Computed values

According to HSE06 hybrid DFT, a complex of tin at the gallium position and lithium at the gallium position in β-gallia (charge 0, spin 1/2, on the Ga site with 6 O at a mean 2.00 Å and the Ga site with 6 O at a mean 2.00 Å, about C1 symmetry, nucleus: Li with 6 O at 1.97 to 2.16 Å, part of the defect, 2.15 Å from the atom with the most spin) has a ⁷Li principal hyperfine coupling constant of smallest magnitude of 3.53 MHz, an intermediate-magnitude principal component of the ⁷Li HFC tensor of -3.77 MHz and a largest-magnitude principal value of the ⁷Li hyperfine tensor of -4.32 MHz.